First-principles data

We ran r²SCAN on a Zn atom (bonded to 4 O; 3.88 Å from the defect) at interstitial H (charge +1; as a hydroxyl; nearest metals Ga at 2.4 Å, Ga at 2.5 Å, Zn at 2.7 Å, Ga at 3.0 Å and Ga at 3.1 Å) in a-InGaZnO4 (remark: not checked against measurements; a learned potential made the glass; without the cell's charged background, about 0.2 eV higher per unit of positive charge; with the core hole its sign may differ) and found that its initial-state Zn 1s binding-energy shift (relative to its element's mean in the defect-free film) is 0.06 eV and its initial-state Zn 1s binding-energy shift (relative to the same atom without the defect) is 0.00 eV.